With r2SCAN+rVV10, we obtain for Bi3SmS6 in P2_1/m a bulk modulus of 55 GPa. With r2SCAN, we obtain for ZrNd2CaN4 in Fmm2 an electronic permittivity of 8.14, a lowest optical vibration at Γ of 136 cm⁻¹, a highest vibration at Γ, with the longitudinal shift of 585 cm⁻¹ and a mean frequency of the polar vibrations of 230 cm⁻¹.